{"compound": "Ag5Ba2SbSe5S", "space_group": "No. 8", "method": "BEEF-vdW", "formation enthalpy [eV atom⁻¹]": -0.72}
{"compound": "BaPdSn", "space_group": "P63/mmc", "method": "r2SCAN meta-GGA", "compression modulus [GPa]": 49}
{"compound": "Al4Ag5Zn3", "space_group": "No. 8", "method": "r2SCAN meta-GGA", "theoretical bandgap energy [eV]": 0.00}
{"compound": "Sr3GeO", "space_group": "No. 221", "system": "in the Ca3GeO lattice", "method": "SevenNet-0 (machine-learned potential)", "lowest optical-branch frequency at the BZ center (negative for an imaginary mode) [cm⁻¹]": 63.33}